Computed values

According to r2SCAN+U, Ca2CuFeO6 [R-3] has a calculated density of 4.67 g/cm^3 and an E_compound − E_competing phases of 97 meV/atom. According to r2SCAN+rVV10, Ru6Sc7Cl2 [I4/mmm] (wavelength: 633, thickness: 10) has a chroma of 3, a solar-weighted absorptance of a planar surface of 46 %, a visible light transmission (VLT) at 10 nm film thickness of 39 %, a width of the hyperbolic energy window of 0.50 eV and a reflectivity difference ΔR between polarisations at λ = 633 nm of 14 points.